Computed values

| formula | space group | theory | result |
|---|---|---|---|
| BaSiTeO6 | P312 | a fit to the RPA's screening (on r²SCAN's bands) | inverse screening radius 1.41 Å⁻¹ |
| MgIrF6 | R-3 | r2SCAN | bulk elastic modulus 32 GPa |